ordered Hf0.625Ti0.375C in C2/m, #12
functional: PET-OMat-S (machine-learned potential)
remark: doubtful: the cell and its end members may not have kept one structure
mixing energy relative to TiC and HfC in the P63/mmc structure: 36.63 meV/atom